Simulation summary

The (100) surface of tau-MnAl [P4/mmm] (ending in Mn over Al and, on the other side, ending in Al over Mn) was studied in r2SCAN, where its surface energy γ̄ (mean of top and bottom surfaces) equals 1.87 J/m^2 and its tensile surface stress averaged over both faces and all in-plane directions equals 1.2 N/m.

Within r2SCAN, the (10-11) face of ScZr2N3 [P-3m1] (top layer N, then Zr, N and Sc and, on the other side, top layer Zr, then N and Sc) is found to have a surface energy γ̄ (mean of top and bottom surfaces) of 2.11 J/m^2 and a tensile surface stress averaged over both faces and all in-plane directions of 1.4 N/m.

The (103) face of ScMg2Rh [I4/mmm] (top layer Sc, then Rh and, on the other side, top layer Sc, then Mg and Rh) was studied in r2SCAN, where its surface energy γ̄ (mean of top and bottom surfaces) equals 1.36 J/m^2 and its tensile surface stress averaged over both faces and all in-plane directions equals 0.2 N/m.

Within r2SCAN, the (130) face of LaSi2P6 [Cmc21] (top layer P, then P and 3 P and, on the other side, top layer 3 P, then LaSiP2, LaSiP, P, 3 P, P, LaP, P, LaSiP, Si2P2, SiP, P, SiP, P, SiP3, SiP3, P, SiP, P, SiP, Si2P2, LaSiP, P, LaP, P, 3 P, P, LaSiP, LaSiP2, 3 P and P) is found to have a surface energy γ̄ (mean of top and bottom surfaces) of 0.84 J/m^2 and a tensile surface stress averaged over both faces and all in-plane directions of 0.6 N/m.

Within r2SCAN, the (11-20) surface of LaIr5 [P6/mmm] (ending in LaIr3 over 2 Ir and, on the other side, ending in 2 Ir over LaIr3) is found to have a surface energy γ̄ (mean of top and bottom surfaces) of 2.05 J/m^2 and a tensile surface stress averaged over both faces and all in-plane directions of 1.0 N/m.

The (111) surface of half-Heusler MnIrSb [F-43m] (ending in Sb over Ir and, on the other side, ending in Mn over Ir) was studied in r2SCAN, where its surface energy γ̄ (mean of top and bottom surfaces) equals 1.13 J/m^2 and its tensile surface stress averaged over both faces and all in-plane directions equals -0.3 N/m.

The (001) face of CaMnFeP2 [I-4m2] (top layer Ca, then P and, on the other side, top layer P, then MnFe) was studied in r2SCAN, where its surface energy γ̄ (mean of top and bottom surfaces) equals 0.97 J/m^2 and its tensile surface stress averaged over both faces and all in-plane directions equals 0.2 N/m.

The (011) surface of ScNiRu [Imma] (ending in half a plane of Sc over Ru and, on the other side, ending in half a plane of Sc over Ni2Ru) was studied in r2SCAN, where its surface energy γ̄ (mean of top and bottom surfaces) equals 2.33 J/m^2 and its tensile surface stress averaged over both faces and all in-plane directions equals 2.6 N/m.